* gaseous GeCl3(NHMe), name: trichloro(methylamino)germane: ωB97X-D3(BJ) largest Cl-Ge-N angle 114 degrees
* gaseous GeCl3(NEt2), name: trichloro(diethylamino)germane: ωB97X-D3(BJ) largest Cl-Ge-N angle 114 degrees